Simulation summary

[r2SCAN with HSE06 band edges] Rb4ThMo4O16 (C2/c), fluorine-for-oxygen substitution (F(O)), on the 8f position with (x, y, z) = (0.18, 0.29, 0.08): unpaired electron count at charge +1 = 0.00, unpaired electron count at charge 0 = 1